Compound  Case  Theory  Remark  Pseudocubic short-axis length [angstrom]  Length of the middle pseudocubic axis [angstrom]  Largest pseudocubic lattice parameter [angstrom]
antipolar o-Hf0.5Zr0.5O2 (Pbca) with 3.12% of cation sites occupied by Gd and 3.12% by Ta  0 GPa, Hf15Zr15GdTaO64 quasirandom supercell, single configuration  LDA  not checked against measurements  4.975  5.023  5.198
P21/c monoclinic phase of ZrO2 with La dopants on 6.25% of cation sites and Mo co-dopants on 3.12%  0 GPa, Zr29La2MoO64 quasirandom supercell, single configuration  r²SCAN+rVV10  not checked against measurements  5.160  5.265  5.307
tetragonal (P42/nmc) HfO2 with Ca on 3.12% of the cation sites and compensating vacancies on 1.56% of the O sites  clamped to the polar phase's (001) plane at -2% biaxial strain, in its own lowest orientation, one quasi-random Hf31CaO63 cell  LDA  not checked against measurements  4.881  5.052  5.082
lutetium-doped tetragonal Hf0.5Zr0.5O2 (space group P42/nmc) with Lu on 6.25% of its cation sites and compensating vacancies on 1.56% of its O sites  Hf15Zr15Lu2O63 SQS supercell, one configuration, matched to the polar phase's (111) plane at +2% biaxial strain, own lowest-energy orientation  PBEsol  not checked against measurements; the tetragonal cell is distorted, and is tetragonal only on average  5.110  5.113  5.195
O-deficient, La-doped monoclinic HfO2 (P21/c), 6.25% of cation sites holding La and 1.56% of O sites empty for charge neutrality  0 GPa, Hf30La2O63 quasirandom supercell, single configuration  r²SCAN  not checked against measurements  5.138  5.225  5.310
P21/c-phase HfO2 doped with tantalum (12.5% of cation sites), charge-balanced by cation vacancies (3.12% of cation sites)  0 GPa, Hf27Ta4O64 quasirandom supercell, single configuration  LDA  not checked against measurements  5.035  5.128  5.197
P21/c HfO2 with 6.25% of the cations replaced by Sn  Hf30Sn2O64 SQS supercell, one configuration, matched to the polar phase's (001) plane at -2% biaxial strain, own lowest-energy orientation  LDA  not checked against measurements  4.878  5.082  5.296
6.25 cat.% Al-doped monoclinic (P21/c) HfO2 with charge-compensating vacancies on 1.56% of the oxygen sites and the dopants filling consecutive cation planes perpendicular to the c axis of the polar phase  Hf30Al2O63 periodic cell, no epitaxial constraint, relaxed lattice  r²SCAN  not checked against measurements  5.104  5.150  5.298
centrosymmetric orthorhombic (Pbcn) HfO2 with Cd dopants on 6.25% of the metal sites and dopant-compensating vacancies on 3.12% of the O sites  0 GPa, Hf30Cd2O62 quasirandom supercell, single configuration  r²SCAN+rVV10  not checked against measurements  4.919  5.220  5.715
antipolar orthorhombic (Pbca) HfO2 with uncompensated vacancies on 1.56% of the O sites  stress-free, Hf32O63 cell  r²SCAN+rVV10  not checked against measurements  4.990  5.038  5.219
antipolar orthorhombic (Pbca) ZrO2 with Ge on 12.5% of the cation sites, with the dopants filling adjacent cation planes in turn, normal to the polar phase's a axis  Zr28Ge4O64 periodic cell, no epitaxial constraint, relaxed lattice  PBEsol  not checked against measurements  5.026  5.064  5.191
Al,Ga-codoped t-Hf0.5Zr0.5O2 (P42/nmc) with 3.12% Al and 3.12% Ga on the cation sublattice and 1.56% of O sites vacant for charge compensation  0 GPa, Hf15Zr15AlGaO63 quasirandom supercell, single configuration  r²SCAN  not checked against measurements  5.065  5.074  5.206
monoclinic (P21/c) Hf0.5Zr0.5O2 with Tm on 18.8% of the cation sites and compensating vacancies on 4.69% of the O sites  stress-free, one quasi-random Hf13Zr13Tm6O61 cell  r²SCAN+rVV10  not checked against measurements  5.177  5.210  5.320
Pbcn-phase HfO2 with Sn substituting 12.5% of the cations  0 GPa, Hf28Sn4O64 quasirandom supercell, single configuration  r²SCAN+rVV10  not checked against measurements  4.889  5.201  5.709
Si-substituted Pca2₁ ZrO2, 6.25% of cation sites  Zr30Si2O64 SQS supercell, one configuration, matched to the polar phase's (001) plane at +2% biaxial strain, own lowest-energy orientation  PBEsol  not checked against measurements; the best-oriented polar phase is strongly distorted  4.979  5.139  5.396
antipolar orthorhombic Pbca Hf0.5Zr0.5O2 with a cerium cation fraction of 6.25%  Hf15Zr15Ce2O64 SQS supercell, one configuration, matched to the polar phase's (111) plane at +1% biaxial strain, own lowest-energy orientation  PBEsol  not checked against measurements  5.070  5.100  5.271
Hf0.5Zr0.5O2:Gd,F (P21/c monoclinic) with 6.25% cation-site Gd and 3.12% anion-site F  0 GPa, Hf15Zr15Gd2O62F2 quasirandom supercell, single configuration  r²SCAN  not checked against measurements  5.169  5.221  5.338
manganese-doped Hf0.5Zr0.5O2, antipolar orthorhombic phase (Pbca), 6.25% of cation sites doped, 3.12% of oxygen sites vacant as compensation  0 GPa, Hf15Zr15Mn2O62 quasirandom supercell, single configuration  r²SCAN  not checked against measurements  5.019  5.104  5.246
barium-doped ZrO2, antipolar orthorhombic phase (Pbca), 3.12% of cation sites doped, 1.56% of oxygen sites vacant as compensation  0 GPa, Zr31BaO63 quasirandom supercell, single configuration  r²SCAN  not checked against measurements  5.050  5.132  5.294
O-deficient, La-doped monoclinic ZrO2 (P21/c), 6.25% of cation sites holding La and 1.56% of O sites empty for charge neutrality  Zr30La2O63 SQS supercell, one configuration, matched to the polar phase's (001) plane at -2% biaxial strain, own lowest-energy orientation  PBEsol  not checked against measurements  4.975  5.179  5.379
tetragonal P42/nmc HfO2 with N occupying 9.38% of anion sites and compensating V_O on 4.69% of O sites  Hf32O55N6 periodic cell, no epitaxial constraint, relaxed lattice  r²SCAN  not checked against measurements; the tetragonal cell has distorted in this method  5.073  5.076  5.142
t-ZrO2 (space group P42/nmc) with 6.25% Sn on cation sites and 1.56% uncompensated V_O per O site  0 GPa, Zr30Sn2O63 quasirandom supercell, single configuration  LDA  not checked against measurements  5.035  5.038  5.125
antipolar orthorhombic Pbca HfO2 with a silicon cation fraction of 6.25%  Hf30Si2O64 SQS supercell, one configuration, matched to the polar phase's (001) plane at -2% biaxial strain, own lowest-energy orientation  r²SCAN  not checked against measurements  4.897  5.093  5.192
Pca2₁ ZrO2  polar-phase (001) in-plane lattice, ε∥ = -3%, this phase in its lowest-energy epitaxial orientation  r²SCAN+rVV10  not checked against measurements  4.909  5.113  5.325